Simulation summary

With r2SCAN meta-GGA, we obtain for CuZn19SnGe19N40 (P1) (remark: the magnetic order is undecided) a maximum local magnetic moment of 0.55 Bohr magnetons, a saturation magnetisation μ_0M_s of 0.01 T and an energetic preference for ferromagnetism over the lowest-lying alternative ordering of 0.0 meV per magnetic atom.
Calculations on NbV5Ni4Si2 (Imma) with r2SCAN meta-GGA yield a maximum local magnetic moment of 1.44 Bohr magnetons, a saturation magnetisation μ_0M_s of 0.00 T, a magnitude of the spin polarisation P at the Fermi energy of 0.00 % and an energetic preference for ferromagnetism over the lowest-lying alternative ordering of -34 meV per magnetic atom.